First-principles data

| Crystal | Space group | System | Method | Result |
|---|---|---|---|---|
| Hf2 O8 Pb2 Zr1 | #12 | - | MACE-MPA-0 (machine-learned potential) | lowest optical phonon at the zone centre (negative if imaginary) 68.01 cm⁻¹ |
| C6H18N8O6S2 | #2 | -1.2% (001) biaxial strain | rVV10 | mean electron mass 2.28 m_e |